Computed values

Formula & Space group & Method & Remark & Result & expt. \\
\hline
MnTaN & P4/nmm, No. 129 & DFT-r2SCAN & - & bulk modulus K 207 GPa & - \\
Pm-3m CoAl(110) on Fm-3m Co2MnSi(110) & - & r²SCAN+rVV10 & - & ideal work of separation (W$_{sep}$) 5.35 J m-2; shortest interfacial contact distance 2.42 Å; work function of CoAl minus that of Co$_2$MnSi 0.218 eV & - \\
Fm-3m Ir(100) on P63mc AlN(10-10), fit 2 & - & r²SCAN+rVV10 & this method failed a lab check: work of separation & ideal work of separation (W$_{sep}$) 3.26 J m-2 & - \\
film of hexagonal YSi$_2$ (10$\bar{1}$1) on hexagonal AlN (11$\bar{2}$0) & - & r²SCAN+rVV10 with HSE06 band edges & this method failed a lab check: a barrier's change between two metals on one substrate & E$_c$ − E$_F$ at the interface 2.39 eV; E$_F$ − E$_v$ at the interface 3.26 eV & - \\
cubic BaF$_2$ (110)/monoclinic InNbO$_4$ (110) junction, coincidence cell 2 & - & r²SCAN+rVV10 with HSE06 band edges & - & valence band offset E$_v$(BaF$_2$) − E$_v$(InNbO$_4$) -2.23 eV; conduction band offset E$_c$(BaF$_2$) − E$_c$(InNbO$_4$) 1.73 eV & - \\
LaGaO$_3$/KNb$_{0.5}$Ta$_{0.5}$O$_3$, strained to GdScO$_3$ (001) & - & a dielectric-dependent hybrid with spin–orbit coupling & - & valence band offset E$_v$(LaGaO3) − E$_v$(KNb0.5Ta0.5O3) -0.0185 eV; calculated E$_g$(LaGaO$_3$) 5.56 eV; calculated E$_g$(KNb0.5Ta0.5O3) 3.33 eV & - \\
2L-Zr$_3$Te$_2$ & - & r²SCAN+rVV10 & this method failed a lab check: work of separation & work of adhesion (W$_{ad}$) 0.442 J m-2 & - \\
Fm-3m Th(100) on Fm-3m SrO(100), fit 2 & - & r²SCAN+rVV10 & this method failed a lab check: work of separation & ideal work of separation (W$_{sep}$) 0.674 J m-2 & - \\
Pnma SrY2O4(100) on P42/mnm TiO2(110) & - & r²SCAN+rVV10 & - & ideal work of separation (W$_{sep}$) 0.859 J m-2; shortest interfacial contact distance 1.78 Å; interface dipole (ID) -2.50 eV & - \\
1L-InSe/VTe$_2$ interface & - & r²SCAN+rVV10 & - & unrelaxed work of separation W$_{sep}$ 0.235 J m-2; interlayer distance 3.63 Å; work function Φ of the contact 4.83 eV; ΔE$_{vac}$ on adding the sheet 0.0286 eV & - \\
NiCuAl$_3$ & P$\bar{3}$m1, No. 164 & DFT-r2SCAN & - & enthalpy of formation -0.46 eV/atom & - \\
rhombohedral Sb (0001)/cubic HgF$_2$ (111) interface, coincidence cell 3 & - & r²SCAN+rVV10 & this method failed a lab check: work of separation & ideal work of separation (W$_{sep}$) 0.833 J m-2 & - \\
Fd-3m NdPt2(111) on P63mc AlN(11-20) & - & r²SCAN+rVV10 & - & shortest interfacial contact distance 2.17 Å; interface dipole (ID) 0.225 eV & - \\
rock-salt InTe & - & r²SCAN+rVV10 & - & density ρ 6.79 g/cm3; ΔE vs. competing phases 48 meV per atom; E$_{coh}$ 2.97 eV/atom; total DOS at the Fermi energy 0.45 per eV per atom & InTe (I4/mcm): density 6.29 g/cm³ (298 K) \\
hexagonal NbN (10$\bar{1}$0)/cubic Li$_2$S (111) interface & - & r²SCAN+rVV10 & this method failed a lab check: work of separation & ideal work of separation (W$_{sep}$) 0.422 J m-2 & - \\
orthorhombic SnS (100)/monoclinic In$_6$S$_7$ (101) junction, coincidence cell 3 & - & r²SCAN+rVV10 with HSE06 band edges & - & valence band offset E$_v$(SnS) − E$_v$(In$_6$S$_7$) 0.158 eV; conduction band offset E$_c$(SnS) − E$_c$(In$_6$S$_7$) 0.682 eV & - \\
cubic NaCl (100)/trigonal AgScSe$_2$ (10$\bar{1}$2) interface, coincidence cell 2 & - & r²SCAN+rVV10 & - & ideal work of separation (W$_{sep}$) 0.451 J m-2; shortest interfacial contact distance 2.75 Å; interface dipole (ID) -1.20 eV & - \\
Fm-3m Al(100) on Fm-3m MgS(100) & - & r²SCAN+rVV10 & this method failed a lab check: work of separation & ideal work of separation (W$_{sep}$) 0.412 J m-2 & - \\
cubic BaS (100)/cubic InSb (110) interface, coincidence cell 2 & - & r²SCAN+rVV10 & - & ideal work of separation (W$_{sep}$) 0.401 J m-2; shortest interfacial contact distance 2.66 Å; interface dipole (ID) -1.50 eV & - \\
tetragonal SrWO$_4$ (001)/monoclinic Y$_2$MoO$_6$ (100) junction & - & r²SCAN+rVV10 with HSE06 band edges & - & valence band offset E$_v$(SrWO$_4$) − E$_v$(Y$_2$MoO$_6$) -0.900 eV; conduction band offset E$_c$(SrWO$_4$) − E$_c$(Y$_2$MoO$_6$) 1.72 eV & - \\
Ge$_{0.59375}$Si$_{0.40625}$/Ge$_{0.1875}$Si$_{0.8125}$, strained to Si$_{0.75}$Ge$_{0.25}$ (001) & - & HSE06 with spin–orbit coupling & - & conduction band offset E$_c$(Ge0.1875Si0.8125) − E$_c$(Ge0.59375Si0.40625) -0.223 eV; valence band offset E$_v$(Ge0.59375Si0.40625) − E$_v$(Ge0.1875Si0.8125) 0.396 eV; calculated E$_g$(Ge0.59375Si0.40625) 0.834 eV; calculated E$_g$(Ge0.1875Si0.8125) 1.01 eV & - \\
cubic Sc$_2$O$_3$ (100)/tetragonal BaS$_3$ (001) junction & - & r²SCAN+rVV10 with HSE06 band edges & - & valence band offset E$_v$(Sc$_2$O$_3$) − E$_v$(BaS$_3$) -1.71 eV; conduction band offset E$_c$(Sc$_2$O$_3$) − E$_c$(BaS$_3$) 1.52 eV & - \\
I4/mmm Ca4As2O(101) on R-3m KNdTe2(0001) & - & r²SCAN+rVV10 with HSE06 band edges & 4f levels left out & valence band offset E$_v$(Ca$_4$As$_2$O) − E$_v$(KNdTe$_2$) 0.916 eV; conduction band offset E$_c$(Ca$_4$As$_2$O) − E$_c$(KNdTe$_2$) 1.19 eV & - \\
orthorhombic W$_2$C (101)/cubic Ge (111) interface & - & r²SCAN+rVV10 & - & shortest interfacial contact distance 2.50 Å; interface dipole (ID) -0.371 eV & - \\
rhombohedral CdCN$_2$ (11$\bar{2}$0)/tetragonal HgCdTe$_2$ (100) [zincblende (110)] interface & - & r²SCAN+rVV10 & - & ideal work of separation (W$_{sep}$) 0.480 J m-2; shortest interfacial contact distance 2.22 Å; interface dipole (ID) -0.412 eV & - \\
cubic CsF (100)/cubic PbSe (100) interface & - & r²SCAN+rVV10 & - & ideal work of separation (W$_{sep}$) 0.355 J m-2; shortest interfacial contact distance 3.07 Å; interface dipole (ID) -1.57 eV & - \\
tetragonal SnO$_2$ (110)/monoclinic Y$_2$SiO$_5$ (10$\bar{1}$) junction & - & r²SCAN+rVV10 with HSE06 band edges & - & valence band offset E$_v$(SnO$_2$) − E$_v$(Y$_2$SiO$_5$) 0.206 eV; conduction band offset E$_c$(SnO$_2$) − E$_c$(Y$_2$SiO$_5$) -3.50 eV & - \\
Zr$_6$BeGe$_2$ & P$\bar{6}$2m, No. 189 & DFT-r2SCAN & - & bulk modulus K 114 GPa & - \\
Fm-3m TbAs(100) on Fm-3m NaBr(100) & - & r²SCAN+rVV10 & - & shortest interfacial contact distance 2.93 Å; interface dipole (ID) 1.08 eV & - \\
cubic KF (100)/orthorhombic Bi$_2$GeO$_5$ (110) interface, coincidence cell 2 & - & r²SCAN+rVV10 & - & ideal work of separation (W$_{sep}$) 0.428 J m-2; shortest interfacial contact distance 2.24 Å; interface dipole (ID) -0.751 eV & - \\
cubic LaAlO$_3$ (110)/cubic Si (110) interface & - & r²SCAN+rVV10 & - & ideal work of separation (W$_{sep}$) 2.11 J m-2; shortest interfacial contact distance 1.75 Å; interface dipole (ID) -2.55 eV & - \\
cubic Ag (110)/tetragonal GeO$_2$ (110) interface, coincidence cell 2 & - & r²SCAN+rVV10 & this method failed a lab check: work of separation & ideal work of separation (W$_{sep}$) 1.01 J m-2 & - \\